Computed values

According to DFT-r2SCAN, a-SiAlON (26.8 at.% Si, 11.5 at.% Al, 43.2 at.% O and 18.5 at.% N) (remark: a learned potential made the glass) has a static dielectric constant of 6.36.
At the DFT-r2SCAN level, amorphous zirconium lanthanum aluminum oxide (La/(Zr+La+Al) = 0.31, Al/(Zr+La+Al) = 0.3) (remark: a learned potential made the glass) shows a static dielectric constant of 18.9.
According to DFT-r2SCAN, amorphous hafnium magnesium oxide (Mg/(Hf+Mg) = 0.33) (remark: a learned potential made the glass) has a static dielectric constant of 16.3.
According to DFT-r2SCAN, amorphous silicon tellurium oxide (Si$_{0.5}$Te$_{0.5}$O$_2$) (remark: a learned potential made the glass) has a static dielectric constant of 11.7.
At the DFT-r2SCAN level, amorphous hafnium tantalum oxide (Ta/(Hf+Ta) = 0.31) (remark: a learned potential made the glass) shows a static dielectric constant of 19.5.
According to DFT-r2SCAN, a-Ge–Si–Se–S (23 at.% Ge, 29 at.% Si, 24 at.% Se and 24 at.% S) (remark: a learned potential made the glass) has a static dielectric constant of 9.59.
At the DFT-r2SCAN level, amorphous tantalum strontium oxide (Sr/(Ta+Sr) = 0.4) (remark: a learned potential made the glass) shows a static dielectric constant of 15.0.
According to DFT-r2SCAN, amorphous La39Hf37Al24 oxide (remark: a learned potential made the glass) has a static dielectric constant of 20.4.
At the DFT-r2SCAN level, amorphous tantalum aluminum hafnium oxide (Al/(Ta+Al+Hf) = 0.22, Hf/(Ta+Al+Hf) = 0.21) (remark: a learned potential made the glass) shows a static dielectric constant of 16.8.
According to DFT-r2SCAN, amorphous aluminum silicon oxide (Si/(Al+Si) = 0.07) (remark: a learned potential made the glass) has a static dielectric constant of 8.86.
At the DFT-r2SCAN level, amorphous Ge25Si9Se66 (remark: a learned potential made the glass) shows a static dielectric constant of 7.31.
At the DFT-r2SCAN level, amorphous aluminum silicon oxide (Si/(Al+Si) = 0.5) (remark: a learned potential made the glass) shows a static dielectric constant of 5.72.
At the DFT-r2SCAN level, amorphous zinc gallium tin oxide (Ga/(Zn+Ga+Sn) = 0.35, Sn/(Zn+Ga+Sn) = 0.17) (remark: a learned potential made the glass) shows a static dielectric constant of 15.0.
According to DFT-r2SCAN, amorphous tantalum gallium oxide (Ga/(Ta+Ga) = 0.21) (remark: a learned potential made the glass) has a static dielectric constant of 16.6.
According to DFT-r2SCAN, amorphous zinc germanium indium silicon oxide (Ge/(Zn+Ge+In+Si) = 0.27, In/(Zn+Ge+In+Si) = 0.26, Si/(Zn+Ge+In+Si) = 0.12) (remark: a learned potential made the glass) has a static dielectric constant of 11.0.
At the DFT-r2SCAN level, amorphous yttrium hafnium oxide (Hf/(Y+Hf) = 0.4) (remark: a learned potential made the glass) shows a static dielectric constant of 19.9.
At the DFT-r2SCAN level, amorphous In73Si14W13 oxide (remark: a learned potential made the glass) shows a static dielectric constant of 15.2.
According to DFT-r2SCAN, amorphous indium tungsten zinc oxide (W/(In+W+Zn) = 0.16, Zn/(In+W+Zn) = 0.13) (remark: a learned potential made the glass) has a static dielectric constant of 20.4.
At the DFT-r2SCAN level, amorphous hafnium aluminum yttrium oxide (Al/(Hf+Al+Y) = 0.37, Y/(Hf+Al+Y) = 0.25) (remark: a learned potential made the glass) shows a static dielectric constant of 16.5.
At the DFT-r2SCAN level, a-Si$_{0.789}$N$_{0.211}$:H (29 at.% H, density 2.368 g/cm³) (remark: a learned potential made the glass) shows a static dielectric constant of 12.1.
According to DFT-r2SCAN, a-Ge–Te–Se (34 at.% Ge, 35 at.% Te and 31 at.% Se) (remark: a learned potential made the glass) has a static dielectric constant of 17.0.
At the DFT-r2SCAN level, amorphous tantalum aluminum oxide (Al/(Ta+Al) = 0.25) (remark: a learned potential made the glass) shows a static dielectric constant of 15.7.
According to DFT-r2SCAN, a-SiBON (22 at.% Si, 15.9 at.% B, 51 at.% O and 11.2 at.% N) (remark: a learned potential made the glass) has a static dielectric constant of 4.29.
According to DFT-r2SCAN, amorphous Si67H33 at 2.074 g/cm³ (remark: a learned potential made the glass) has a static dielectric constant of 11.4.
According to DFT-r2SCAN, amorphous B50Si31P19 oxide (remark: a learned potential made the glass) has a static dielectric constant of 3.90.
At the DFT-r2SCAN level, amorphous aluminum magnesium oxide (Mg/(Al+Mg) = 0.16) (remark: a learned potential made the glass) shows a static dielectric constant of 8.59.
According to DFT-r2SCAN, a-In–Ge–Te (5 at.% In, 23 at.% Ge and 72 at.% Te) (remark: a learned potential made the glass) has a static dielectric constant of 26.5.
According to DFT-r2SCAN, a-Ge–Te–Se (33 at.% Ge, 30 at.% Te and 37 at.% Se) (remark: a learned potential made the glass) has a static dielectric constant of 15.0.
At the DFT-r2SCAN level, amorphous N52Si48 at 3.041 g/cm³ (remark: a learned potential made the glass) shows a static dielectric constant of 9.89.
According to DFT-r2SCAN, amorphous silicon strontium aluminum boron oxide (Sr/(Si+Sr+Al+B) = 0.23, Al/(Si+Sr+Al+B) = 0.21, B/(Si+Sr+Al+B) = 0.05) (remark: a learned potential made the glass) has a static dielectric constant of 6.38.
According to DFT-r2SCAN, amorphous titanium germanium tantalum oxide (Ge/(Ti+Ge+Ta) = 0.32, Ta/(Ti+Ge+Ta) = 0.29) (remark: a learned potential made the glass) has a static dielectric constant of 15.9.
At the DFT-r2SCAN level, amorphous silicon barium boron oxide (Ba/(Si+Ba+B) = 0.15, B/(Si+Ba+B) = 0.11) (remark: a learned potential made the glass) shows a static dielectric constant of 5.36.